We ran DFT-r2SCAN on Y2Zr11C12 (P-3) (remark: the magnetic order is undecided) and found that its maximum magnetic moment on an individual atom is 0.02 Bohr magnetons, its saturation magnetization is 0.01 T and its modulus of the electron spin polarization P(EF) is 2 %.

We ran r²SCAN+rVV10 on CsV6Sn2Sb4 (No. 12) and found that its maximum magnetic moment on an individual atom is 1.45 Bohr magnetons, its saturation magnetization is 0.00 T, its modulus of the electron spin polarization P(EF) is 0.00 % and its FM stabilisation energy against the most favourable competing order is -41 meV per magnetic atom.

When Mn3In3TiSbO12 (R3) is calculated with r²SCAN+U, the maximum magnetic moment on an individual atom is 4.21 Bohr magnetons, the saturation magnetization is 0.00 T and the FM stabilisation energy against the most favourable competing order is -15 meV per magnetic atom.

We ran DFT-r2SCAN on Ho5Zr3Ir2Al2 (F-43m) (remark: 4f moments left out) and found that its maximum magnetic moment on an individual atom is 0.54 Bohr magnetons, its saturation magnetization is 0.12 T, its modulus of the electron spin polarization P(EF) is 10 % and its FM stabilisation energy against the most favourable competing order is 8 meV per magnetic atom.

We ran DFT-r2SCAN on Li2Gd4Bi8O19 (C2) and found that its maximum magnetic moment on an individual atom is 6.86 Bohr magnetons, its saturation magnetization is 0.00 T and its FM stabilisation energy against the most favourable competing order is -2 meV per magnetic atom.

We ran DFT-r2SCAN on Fe5Co3 (No. 229) and found that its maximum magnetic moment on an individual atom is 2.96 Bohr magnetons, its saturation magnetization is 2.43 T, its modulus of the electron spin polarization P(EF) is 9 % and its FM stabilisation energy against the most favourable competing order is 219 meV per magnetic atom.

We ran DFT-r2SCAN on ZrCoNiGaAl4 (No. 107) (remark: the magnetic order is undecided) and found that its maximum magnetic moment on an individual atom is 0.96 Bohr magnetons, its saturation magnetization is 0.00 T, its modulus of the electron spin polarization P(EF) is 0.00 % and its FM stabilisation energy against the most favourable competing order is -3 meV per magnetic atom.

We ran DFT-r2SCAN on V3Mo2O12 (No. 60) and found that its maximum magnetic moment on an individual atom is 0.56 Bohr magnetons, its saturation magnetization is 0.13 T, its modulus of the electron spin polarization P(EF) is 98 % and its FM stabilisation energy against the most favourable competing order is 22 meV per magnetic atom.

When Re3Co (No. 194) is calculated with DFT-r2SCAN, the maximum magnetic moment on an individual atom is 0.83 Bohr magnetons, the saturation magnetization is 0.14 T, the modulus of the electron spin polarization P(EF) is 41 % and the FM stabilisation energy against the most favourable competing order is 11 meV per magnetic atom.

We ran DFT-r2SCAN on MnNi8Ga7 (No. 47) (remark: the magnetic order is undecided) and found that its maximum magnetic moment on an individual atom is 3.76 Bohr magnetons, its saturation magnetization is 0.00 T, its modulus of the electron spin polarization P(EF) is 0.00 % and its FM stabilisation energy against the most favourable competing order is -1 meV per magnetic atom.

When Sc6CoTe2 (P-62m) is calculated with DFT-r2SCAN, the maximum magnetic moment on an individual atom is 1.12 Bohr magnetons, the saturation magnetization is 0.00 T, the modulus of the electron spin polarization P(EF) is 0.00 % and the FM stabilisation energy against the most favourable competing order is -16 meV per magnetic atom.

When Pt2FeAl (No. 59) is calculated with DFT-r2SCAN, the maximum magnetic moment on an individual atom is 3.29 Bohr magnetons, the saturation magnetization is 0.00 T, the modulus of the electron spin polarization P(EF) is 0.00 % and the FM stabilisation energy against the most favourable competing order is -26 meV per magnetic atom.

When GaCrO4 (No. 63) is calculated with DFT-HSE06, the maximum magnetic moment on an individual atom is 0.78 Bohr magnetons, the saturation magnetization is 0.00 T and the FM stabilisation energy against the most favourable competing order is -2 meV per magnetic atom.

When Ba2Nd2Fe4O11 (No. 65) is calculated with r²SCAN+U (remark: 4f moments left out), the maximum magnetic moment on an individual atom is 3.83 Bohr magnetons, the saturation magnetization is 0.00 T and the FM stabilisation energy against the most favourable competing order is -294 meV per magnetic atom.

When Mn2FeGaAl2 (C2/m) is calculated with DFT-r2SCAN, the maximum magnetic moment on an individual atom is 3.29 Bohr magnetons, the saturation magnetization is 0.00 T, the modulus of the electron spin polarization P(EF) is 0.00 % and the FM stabilisation energy against the most favourable competing order is -45 meV per magnetic atom.

When Mn2GeO4 (Pbam) is calculated with r²SCAN+U, the maximum magnetic moment on an individual atom is 4.19 Bohr magnetons, the saturation magnetization is 0.00 T and the FM stabilisation energy against the most favourable competing order is -75 meV per magnetic atom.

When Zr3Fe3SiP2 (No. 189) is calculated with DFT-r2SCAN, the maximum magnetic moment on an individual atom is 2.22 Bohr magnetons, the saturation magnetization is 0.00 T, the modulus of the electron spin polarization P(EF) is 0.00 % and the FM stabilisation energy against the most favourable competing order is -106 meV per magnetic atom.

When Cu31AuO48 (No. 146) is calculated with r²SCAN+U, the maximum magnetic moment on an individual atom is 0.89 Bohr magnetons, the saturation magnetization is 0.00 T and the FM stabilisation energy against the most favourable competing order is -60 meV per magnetic atom.

We ran r²SCAN+rVV10 on SrCaNi3 (No. 164) (remark: the magnetic order is undecided) and found that its maximum magnetic moment on an individual atom is 0.35 Bohr magnetons, its saturation magnetization is 0.05 T, its modulus of the electron spin polarization P(EF) is 26 % and its FM stabilisation energy against the most favourable competing order is 0.0 meV per magnetic atom.

We ran r²SCAN+rVV10 on Rb4CrSe4 (P42/nmc) (remark: the magnetic order is undecided) and found that its maximum magnetic moment on an individual atom is 2.04 Bohr magnetons, its saturation magnetization is 0.07 T and its FM stabilisation energy against the most favourable competing order is 1 meV per magnetic atom.

When AgSO4 (Pnma) is calculated with DFT-r2SCAN, the maximum magnetic moment on an individual atom is 0.40 Bohr magnetons, the saturation magnetization is 0.00 T and the FM stabilisation energy against the most favourable competing order is -57 meV per magnetic atom.

When MnPd6Pb (R-3m) is calculated with DFT-r2SCAN, the maximum magnetic moment on an individual atom is 4.22 Bohr magnetons, the saturation magnetization is 0.45 T, the modulus of the electron spin polarization P(EF) is 22 % and the FM stabilisation energy against the most favourable competing order is 4 meV per magnetic atom.

When Li5CoN3 (C2221) is calculated with DFT-r2SCAN, the maximum magnetic moment on an individual atom is 2.50 Bohr magnetons, the saturation magnetization is 0.00 T and the FM stabilisation energy against the most favourable competing order is -292 meV per magnetic atom.

When Cr2MnGeC6Te2 (No. 156) is calculated with DFT-r2SCAN, the maximum magnetic moment on an individual atom is 3.53 Bohr magnetons, the saturation magnetization is 0.20 T, the modulus of the electron spin polarization P(EF) is 6 % and the FM stabilisation energy against the most favourable competing order is -87.7 meV per magnetic atom.

When CoTa3S6 (No. 182) is calculated with DFT-r2SCAN (remark: the magnetic order is undecided), the maximum magnetic moment on an individual atom is 2.08 Bohr magnetons, the saturation magnetization is 0.00 T, the modulus of the electron spin polarization P(EF) is 0.00 % and the FM stabilisation energy against the most favourable competing order is -4 meV per magnetic atom.

When Mn2FeN3 (P-3m1) is calculated with DFT-r2SCAN, the maximum magnetic moment on an individual atom is 3.36 Bohr magnetons, the saturation magnetization is 0.00 T, the modulus of the electron spin polarization P(EF) is 0.00 % and the FM stabilisation energy against the most favourable competing order is -191 meV per magnetic atom.

We ran DFT-r2SCAN on GdNi3 (No. 156) and found that its maximum magnetic moment on an individual atom is 7.15 Bohr magnetons, its saturation magnetization is 1.34 T and its modulus of the electron spin polarization P(EF) is 48 %. In experiments on GdNi3 (R-3m), the saturation moment per atom is 1.64 μB (probably not fully saturated).

When Ni7Al2O10 (P-1) is calculated with r²SCAN+U, the maximum magnetic moment on an individual atom is 1.67 Bohr magnetons, the saturation magnetization is 0.00 T and the FM stabilisation energy against the most favourable competing order is -75 meV per magnetic atom.

When Ba2LaIn4B4N4 (P-6m2) is calculated with DFT-r2SCAN (remark: the magnetic order is undecided), the maximum magnetic moment on an individual atom is 0.04 Bohr magnetons, the saturation magnetization is 0.03 T and the modulus of the electron spin polarization P(EF) is 46 %.

We ran DFT-r2SCAN on Fe2Al (P-3m1) and found that its maximum magnetic moment on an individual atom is 2.71 Bohr magnetons, its saturation magnetization is 1.51 T, its modulus of the electron spin polarization P(EF) is 60 % and its FM stabilisation energy against the most favourable competing order is 39.3 meV per magnetic atom.

We ran DFT-r2SCAN on Mn4Rh3Te4 (No. 215) and found that its maximum magnetic moment on an individual atom is 4.15 Bohr magnetons, its saturation magnetization is 0.89 T, its modulus of the electron spin polarization P(EF) is 79 % and its FM stabilisation energy against the most favourable competing order is 64 meV per magnetic atom.

When MoIn26SnP26 (No. 216) is calculated with r²SCANh (remark: the magnetic order is undecided), the maximum magnetic moment on an individual atom is 1.88 Bohr magnetons and the saturation magnetization is 0.02 T.